- La2NiSb (Pnma), +2% uniaxial strain along [001]: DFT-r2SCAN volume per atom 28.1 A^3/atom
- ordered Ga0.625Al0.375Te0.125Se0.875 (P3m1): HSE06+D3 volume per atom 25.9 A^3/atom